Simulation summary

| crystal | system | theory | remark | E$_{m}$^[$\bar{1}$01] (Ag interstitial/interstitialcy) [eV] | E$_{m}$^[1$\bar{2}$1] (Ag interstitial/interstitialcy) [eV] |
|---|---|---|---|---|---|
| diffusion of Ag along the Cu(111)–β-Si$_{3}$N$_{4}$(0001) coincidence boundary | matched at 9:1 surface cells, rotated by 0°, Si3N4 strained by -0.3% and -0.3% | DFT-PBEsol | the same calculation in r2SCAN missed its lab check; an idealized interface; may depend on the cell's width | 2.28 | 2.28 |